Simulation summary

r²SCAN gives Co at the Σ11 (113)[1-10] symmetric tilt grain boundary in fcc Rh (substituting for Rh, 2.78 solute atoms per nm²) a shortest Co-Rh distance of 2.47 Å, a Bader charge of the Co solute of 0.48 e, an expansion normal to the boundary, relative to the clean one of -0.04 Å and a magnetic moment of the Co solute of 2.13 μB.